DFT results

Crystal & Symmetry & Method & Density [g/cm³] & Energy above competing phases [meV/atom] & Cohesive energy [eV/atom] & States at Fermi level [per eV per atom] \\
\hline
LuRuSi3 & Cmmm & DFT-r2SCAN & 7.19 & 203 & 5.41 & 0.38 \\